Simulation summary

1. Sr2Ca2Mg2As3P (space group Cm): HSE06 volume 26.2 Å^3/atom
2. CuCdOS (space group P4/nmm, tetragonal), (100) biaxial strain, ε = -1.5%: PBEsol min. optical phonon freq. at Γ (imag. as negative) 19.09 cm⁻¹
3. AlGa3In2P6 (space group P3m1, trigonal): PBEsol c13 38.18 GPa, c33 168.4 GPa, c44 34.00 GPa, Hill-averaged Poisson ratio 0.270, HV (empirical estimate) 6.333 GPa, longitudinal wave speed cL in a polycrystal 5.682 km/s
4. MoTiC2 (space group R3m, rhombohedral): LDA (remark: doubtful: it includes the strain energy of another functional's geometry) enthalpy of formation -0.58 eV per atom
5. TaLiNa2S4 (space group P-42m, tetragonal), uniaxial [100] strain of +1%: PBEsol strain energy Es 0.270 meV/atom, longitudinal stress in uniaxial tension (+) or compression (−) 0.241 GPa
6. ScCaSb (space group P4/nmm, tetragonal): r2SCAN (remark: doubtful) room-temperature resistivity 87.5 uOhm cm
7. TaHfK2O6 (space group Fm-3m, cubic): HSE06 min. optical phonon freq. at Γ (imag. as negative) 162.5 cm⁻¹
8. CdMgGe2As4 (space group I-4, tetragonal): PBEsol calculated lowest direct band-gap energy E_dir 0.256 eV
9. RhNbSb (space group F-43m, cubic): PBEsol volume 19.3 Å^3/atom
10. CdTlNaSe2 (space group C2/m, monoclinic), in the unit cell of NaTlCdTe2: r2SCAN (remark: without LO-TO splitting) highest Γ-point phonon frequency 158 cm⁻¹
11. CaSnSSe (space group Pmm2): PBEsol (remark: without LO-TO splitting) highest Γ-point phonon frequency 201 cm⁻¹
12. SnIn2Si3O11 (space group P1, triclinic): optB88-vdW (remark: doubtful: it includes the strain energy of another functional's geometry) enthalpy of formation -2.26 eV per atom
13. RuNb3 (space group Immm, orthorhombic): SCAN+rVV10 volume 16.6 Å^3/atom
14. ordered Mg0.5Zn0.5Ag (space group Fm-3m, cubic): PBEsol c44 60.84 GPa, Hill-averaged Poisson ratio 0.362
15. InAg2BS4 (space group I-4, tetragonal): r2SCAN min. optical phonon freq. at Γ (imag. as negative) 27.58 cm⁻¹, orientationally averaged electronic relative permittivity εr,∞ 6.830, orientationally averaged refractive index in the long-wavelength limit 2.613
16. AuNaF6 (space group R-3m, rhombohedral), external pressure of 1.5 GPa: PET-OMat-S (machine-learned potential) (remark: without LO-TO splitting) highest Γ-point phonon frequency 601 cm⁻¹
17. Al3GaP2As2 (space group Amm2): vdW-DF-cx volume 22.2 Å^3/atom
18. c-boron monophosphide, uniaxial [001] strain of -0.8%: PBEsol strain energy Es 0.731 meV/atom, longitudinal stress in uniaxial tension (+) or compression (−) -2.524 GPa
19. Pt2VTa (space group Fmmm, orthorhombic): PBEsol volume 14.8 Å^3/atom
20. V2ZrN (space group P4/nmm, tetragonal): HSE06 calculated band gap Eg 0.00 eV
21. copper indium ditelluride (space group I-42d, tetragonal), under +1.8% shear between [110] and [001]: r2SCAN average distance from each atom to its closest neighbor 2.641 Å, shortest In–neighbor distance in the first coordination shell 2.820 Å, largest In–ligand distance in the first coordination shell 2.833 Å
22. ZnAgYLa (space group F-43m, cubic): r2SCAN a-axis length 7.408 Å, crystallographic density Dx 6.553 g/cm^3, average distance from each atom to its closest neighbor 3.208 Å
23. hexagonal WC (space group P-6m2): rev-vdW-DF2 DOS within ~0.2 eV of EF 0.142 states/eV per atom
24. Hf3Ba4O10 (space group I4/mmm, tetragonal), external pressure of 2 GPa: r2SCAN+D3(BJ) volume 15.1 Å^3/atom
25. BiNaSe2 (space group R-3m, rhombohedral): HSE06 crystallographic density Dx 6.017 g/cm^3, average distance from each atom to its closest neighbor 2.971 Å, a-axis length 4.189 Å, length of lattice vector c 21.24 Å, average Bi-site bond length (6 nearest neighbors) 2.943 Å [experiment: BiNaSe2 (NaCl type, disordered cations, Fm-3m): density = 6.4 g/cm³ (powder, pycnometer)]
26. Sn4HfSe10 (space group P-3m1, trigonal): r2SCAN+rVV10 enthalpy of formation -0.66 eV per atom
27. Zr3Pb4O10 (space group I4/mmm, tetragonal), in the unit cell of Ba4Zr3O10: HSE06 calculated band gap Eg 3.10 eV
28. V2SiMoC4 (space group P3m1, trigonal), (0001) biaxial strain, ε = -0.5%: PET-MAD-S 1.6 (machine-learned potential) volume 11.4 Å^3/atom
29. Sn2Ni3Cu3 (space group Fmmm, orthorhombic), (100) biaxial strain, ε = -3%: r2SCAN volume 12.9 Å^3/atom
30. Si2CSn (space group Fmm2), -3% biaxial strain in the (010) plane: PET-OMAD-S (machine-learned potential) min. optical phonon freq. at Γ (imag. as negative) 137.1 cm⁻¹
31. CuV5 (space group Cmmm, orthorhombic): PBEsol+DMFT calculated band gap Eg 0.00 eV
32. NiRh2InC (space group P4/mmm, tetragonal), in the unit cell of MgRh2NiC: LDA net magnetic moment μ 0.00 μB per atom